Computed values

When the gas-phase dissociative electron attachment e⁻ + SnH(NH2) → Sn(NH2) + H⁻ is calculated with B2GP-PLYP-D3(BJ)//ωB97X-D3(BJ) (remark: not checked against measurements), the thermodynamic threshold (T = 0 K) is 2.10 eV.

We ran B2GP-PLYP-D3(BJ)//ωB97X-D3(BJ) on gaseous CoO(OH) (name: hydroxooxocobalt) (remark: the triplet is spin-contaminated, so the true gap may differ much) and found that its Eel(S = 1) − Eel(S = 2) is 0.92 eV.

We ran HISS on V_O defect in the interface region of a-SiO2 on a-InGaZnO4, interface model 2 (interface 1, depth 4.2 Å into a-InGaZnO4, 3 gallium neighbors) (remark: one site in one model; the glass itself may hold the carrier; includes a wider rearrangement of the stack; not converged with the cell's size; a lower structure may be missing; the same calculation in HSE06 missed its lab check) and found that its (+2/0) charge transition level above the a-InGaZnO4 VBM is 3.45 eV.

When the gas-phase dissociative electron attachment e⁻ + RuCp(dmpd) → Ru(dmpd)⁻ + Cp (dmpd: 2,4-dimethylpentadienyl) is calculated with B2GP-PLYP-D3(BJ)//ωB97X-D3(BJ) (remark: not checked against measurements), the thermodynamic threshold (T = 0 K) is 5.12 eV.